DFT results

a (10-13) grain boundary in Ru with its roomy atom taken out and its tight atom taken out by PET-MAD (a learned potential) -> segregation energy per defect -2.25 eV, boundary energy 0.627 J/m², excess volume 0.124 Å
Cu Σ13(320) GB with interstitial S at site 1 and substitutional S at the large-volume site by r²SCAN (on a learned potential's structure, mesh ang: 32) -> segregation energy per defect -1.09 eV
a (11-21) grain boundary in Ru, second form, with S in hole 1 by PET-MAD (a learned potential) -> segregation energy per defect -2.72 eV, excess volume 0.229 Å
Cu Σ17(410) GB + one Cu vacancy (roomy site) by PET-MAD (a learned potential) -> segregation energy per defect 0.0959 eV, excess volume 0.757 Å